PtAl5 (I4/mcm), substitutional iridium impurity at the platinum site (Ir_Pt), 1 in 4; HSE06 hybrid DFT (remark: doubtful); near-Fermi-level density of states (DOS, window half-width ≈ 0.4 eV): 0.193 states/eV per atom
AuCu2Sn3 (P6_3/mmc); vdW-DF2; near-Fermi-level density of states (DOS, window half-width ≈ 0.4 eV): 0.317 states/eV per atom
B20 PtAl (P213), Mg substituting for Al, 25% Mg; r²SCAN+SOC; near-Fermi-level density of states (DOS, window half-width ≈ 0.4 eV): 0.350 states/eV per atom
Ti5Ge3 (P63/mcm), V substituting for Ge, 1 in 12; HSE06 hybrid DFT; near-Fermi-level density of states (DOS, window half-width ≈ 0.4 eV): 0.473 states/eV per atom
SnGe11 (Cm), substitutional antimony impurity at the tin site (Sb_Sn), 1 in 4; GFN1-xTB (tight binding); near-Fermi-level density of states (DOS, window half-width ≈ 0.4 eV): 0.154 states/eV per atom
Zr5Ag (P4/mmm), neutral hydrogen interstitial defect (H_i), 24-atom cell; optB86b-vdW; near-Fermi-level density of states (DOS, window half-width ≈ 0.4 eV): 1.073 states/eV per atom
Mo4N3 (Imm2), substitutional oxygen impurity at the nitrogen site (O_N) (site 2 of 2), 11.1% O; r2SCAN meta-GGA; near-Fermi-level density of states (DOS, window half-width ≈ 0.4 eV): 0.406 states/eV per atom
HfTiSb (P4/nmm), neutral Hf vacancy, 24-atom cell; BLYP; near-Fermi-level density of states (DOS, window half-width ≈ 0.4 eV): 0.755 states/eV per atom
Sn2S3Te (P3m1); rVV10; near-Fermi-level density of states (DOS, window half-width ≈ 0.4 eV): 0.319 states/eV per atom
La2Ir (P-3m1), neutral hydrogen interstitial defect (H_i), 27-atom cell; r²SCAN+D3(BJ); near-Fermi-level density of states (DOS, window half-width ≈ 0.4 eV): 0.769 states/eV per atom
NiAs-type titanium(II) selenide; DFT-LDA; near-Fermi-level density of states (DOS, window half-width ≈ 0.4 eV): 0.719 states/eV per atom
ZrNb2MoS8 (P3m1); HSE06 hybrid DFT; near-Fermi-level density of states (DOS, window half-width ≈ 0.4 eV): 0.196 states/eV per atom; spin polarization P close to the Fermi level: -47.89 %; highest spin moment of any atom: 0.618 μB
D024 TiPt3 (P63/mmc), Ir substituting for Pt (site 2 of 2), 1 in 24; optB88-vdW; near-Fermi-level density of states (DOS, window half-width ≈ 0.4 eV): 0.522 states/eV per atom
WPd4 (R-3m), substitutional platinum impurity at the palladium site (Pt_Pd) (next to 12 Pd), 1 in 28; r2SCAN meta-GGA; near-Fermi-level density of states (DOS, window half-width ≈ 0.4 eV): 1.056 states/eV per atom
Cs2BiF6 (P-3m1); HSE06 hybrid DFT (remark: doubtful: the average over energy may be far from the value at the Fermi level itself, and can even change the other way); near-Fermi-level density of states (DOS, window half-width ≈ 0.4 eV): 0.300 states/eV per atom
Ni3Ga7 (Im-3m), neutral native nickel interstitial (Ni_i), 40-atom cell; DFT (PBEsol); near-Fermi-level density of states (DOS, window half-width ≈ 0.4 eV): 0.286 states/eV per atom
IrAl3 (P63/mmc), Pd substituting for Ir, 25% Pd; rSCAN; near-Fermi-level density of states (DOS, window half-width ≈ 0.4 eV): 0.227 states/eV per atom
LaPdMnGe2 (I-4m2), neutral palladium vacancy (V_Pd), 25-atom cell; BEEF-vdW; near-Fermi-level density of states (DOS, window half-width ≈ 0.4 eV): 0.541 states/eV per atom; spin polarization P close to the Fermi level: -1.02 %; net magnetic moment of the simulation cell (spin only): 18.99 μB; highest spin moment of any atom: 3.588 μB
La2Ir4ZnGe3 (P-4m2); optB88-vdW; near-Fermi-level density of states (DOS, window half-width ≈ 0.4 eV): 0.538 states/eV per atom
NbRh3 (Pm-3m); SOGGA11; near-Fermi-level density of states (DOS, window half-width ≈ 0.4 eV): 0.637 states/eV per atom
C11b Cr2Al (I4/mmm), substitutional niobium impurity at the aluminum site (Nb_Al), 1 in 9; DFT (PBEsol); near-Fermi-level density of states (DOS, window half-width ≈ 0.4 eV): 0.780 states/eV per atom
Ta2NbW3Mo6 (Immm); DFT (PBEsol); near-Fermi-level density of states (DOS, window half-width ≈ 0.4 eV): 0.479 states/eV per atom; G_Hill: 122.7 GPa; polycrystalline Young's modulus (Hill): 320.1 GPa; isotropic Poisson ratio (VRH): 0.305; longitudinal wave velocity of the polycrystalline aggregate: 5.628 km s⁻¹; aggregate shear-wave velocity VS: 2.982 km s⁻¹
Sc3RhPt3 (R-3), substitutional iron impurity at the rhodium site (Fe_Rh) (14-fold site), 1 in 4; r²SCAN+rVV10; near-Fermi-level density of states (DOS, window half-width ≈ 0.4 eV): 0.543 states/eV per atom; spin polarization P close to the Fermi level: -4.49 %; net magnetic moment of the simulation cell (spin only): 3.639 μB; highest spin moment of any atom: 3.423 μB
In4GaAlSb6 (C2); r2SCAN meta-GGA; near-Fermi-level density of states (DOS, window half-width ≈ 0.4 eV): 0.375 states/eV per atom
Ga4Al4N5As3 (Cm), neutral antisite gallium on the arsenic sublattice (Ga_As) (next to 4 Ga), 32-atom cell; TM; near-Fermi-level density of states (DOS, window half-width ≈ 0.4 eV): 0.105 states/eV per atom
Pt4S4Se3Te (Pm); HSE06+D3(BJ) (remark: doubtful: it relaxed to a cell whose proportions differ from the given one's by over 8%); near-Fermi-level density of states (DOS, window half-width ≈ 0.4 eV): 0.148 states/eV per atom
ScCu5 (P6/mmm); DFT (PBEsol); near-Fermi-level density of states (DOS, window half-width ≈ 0.4 eV): 0.583 states/eV per atom; G_Hill: 54.22 GPa; polycrystalline Young's modulus (Hill): 143.7 GPa; elastic stiffness c11: 204.6 GPa; elastic stiffness c12: 99.95 GPa; elastic stiffness c13: 95.28 GPa
Ca3Ni3Ga8 (P-1); HSE06 hybrid DFT; near-Fermi-level density of states (DOS, window half-width ≈ 0.4 eV): 0.265 states/eV per atom
MgRh2Zn (P4/mmm), neutral antisite rhodium on the magnesium sublattice (Rh_Mg), 32-atom cell; DFT (PBEsol); near-Fermi-level density of states (DOS, window half-width ≈ 0.4 eV): 0.829 states/eV per atom
Mg2YGe2 (I4/mmm), substitutional lanthanum impurity at the yttrium site (La_Y), 1 in 5; GAM; near-Fermi-level density of states (DOS, window half-width ≈ 0.4 eV): 0.424 states/eV per atom
TaNb2Si6 (C222), substitutional gallium impurity at the silicon site (Ga_Si) (next to 2 Nb, 9 Si and 3 Ta), 1 in 24; r2SCAN meta-GGA; near-Fermi-level density of states (DOS, window half-width ≈ 0.4 eV): 0.294 states/eV per atom
WP2 (Cmc21), Se substituting for P (4-fold site), 1 in 24; HSE06 hybrid DFT; near-Fermi-level density of states (DOS, window half-width ≈ 0.4 eV): 0.106 states/eV per atom